With LAK, we obtain for SrNiO3 (Pm-3m, cubic) (remark: doubtful) a net magnetization of 0.18 Bohr magnetons per atom. Calculations on CdZn2SSe2 (Cm, monoclinic) (+3% uniaxial strain along [100]) with DFT-r2SCAN yield a lowest zone-centre optic mode frequency (negative when imaginary) of 55.31 cm⁻¹, a mean clamped-ion dielectric constant of 6.200 and a long-wavelength refractive index n∞ averaged over polarisation directions of 2.490. With DFT-HSE06, we obtain for HgPbF6 (R-3) (remark: doubtful: it relaxed to a cell whose proportions differ from the given one's by over 8%) a ΔEf of -1.79 eV/atom. Calculations on PbHgSeTe (P-6m2, hexagonal) with r²SCAN+rVV10 yield a mean atomic volume of 38.0 Å³ per atom. With DFT-PBEsol, we obtain for CsCaP (P4/nmm) (-0.5% biaxial strain in the (001) plane) a strain energy Es of 0.242 meV atom⁻¹ and an average in-plane normal stress (+ tensile, − compressive) of -0.232 GPa. With MACE-MPA-0 (machine-learned potential), we obtain for Hf2SiC (P63/mmc) a mean atomic volume of 15.6 Å³ per atom. Calculations on ordered Mg0.5Hg0.5S (Pmc21, orthorhombic) with DFT-PBEsol yield a calculated direct gap Eg,dir of 1.191 eV. With PET-MAD-S 1.6 (machine-learned potential), we obtain for InGa2As3 (Pmm2) a Tr(κL)/3 at room temperature of 16.63 W/m·K and a lattice thermal conductivity (κxx + κyy + κzz)/3 at room temperature with one isotope per element of 16.75 W/m·K. Calculations on ordered Ga0.5Al0.5As0.5Sb0.5 (Pmc21, orthorhombic) (+0.5% biaxial strain in the (100) plane) with DFT-HSE06 yield a mean atomic volume of 26.1 Å³ per atom. With vdW-DF-cx, we obtain for IrSnSe4 (C2/m) (+1.6% biaxial strain in the (100) plane) a N(E) within ~0.2 eV of EF of 0.636 states/eV per atom, a strain energy Es of 4.962 meV atom⁻¹ and an average in-plane normal stress (+ tensile, − compressive) of 2.101 GPa. With OFR2, we obtain for SrAlF6 (Fm-3m, cubic) (+3.6% biaxial strain in the (001) plane) a mean atomic volume of 19.6 Å³ per atom. Calculations on Ba2PtSi (R3m, rhombohedral) with AM05 yield a mean atomic volume of 35.9 Å³ per atom. Calculations on cubic ScF3 with r²SCAN+D3(BJ)-ATM yield an εs of 7.4. Calculations on BaCa2SiO5 (P-42m, tetragonal) with DFT-PBEsol (remark: doubtful) yield a hole eff. mass (directional harmonic avg.) of 0.843 m_e. Calculations on HfNbCSn (P63mc, hexagonal) with WC yield a N(E) within ~0.2 eV of EF of 0.534 states/eV per atom. With DFT-PBEsol, we obtain for CoPSe (Pmn21) (remark: without LO-TO splitting) a top zone-centre optical mode of 420 cm⁻¹. With GAM, we obtain for ordered Ba0.5Sr0.5 (P-6m2, hexagonal) a N(E) within ~0.2 eV of EF of 1.567 states/eV per atom, a Fermi-surface average of vF of 2.247 10⁵ m/s, a free-carrier plasma energy averaged over all directions of 1.836 eV, an intraband plasma frequency ωp (E ∥ ab) of 1.706 eV, a Drude plasma frequency for light polarized along c of 2.073 eV and a direction-averaged ρλ of 36.10 10⁻¹⁶ Ω m². With PET-OMAD-S (machine-learned potential), we obtain for In4AlP4As (Imm2) (-1.5% biaxial strain in the (010) plane) a mean atomic volume of 24.4 Å³ per atom. Calculations on Ni4Se3O (I-42m, tetragonal) with DFT-HSE06 (remark: doubtful) yield a calculated bandgap of 0.92 eV. Calculations on NiAs-type BaO (P63/mmc) with rigid-ion Morse (force field) yield a mean atomic volume of 20.9 Å³ per atom. With DFT-HSE06, we obtain for Pt3Au5 (R-3m) a mean atomic volume of 16.6 Å³ per atom. With DFT-PBEsol, we obtain for Sc2B2AlN5 (R3m, rhombohedral) a lowest zone-centre optic mode frequency (negative when imaginary) of -530.9 cm⁻¹. With SevenNet-0 (machine-learned potential), we obtain for BaTlO6I (P312, trigonal) a compression modulus of 72 GPa. Calculations on Ni2CuIn (P4/mmm, tetragonal) with DFT-r2SCAN yield a lowest zone-centre optic mode frequency (negative when imaginary) of 124.6 cm⁻¹.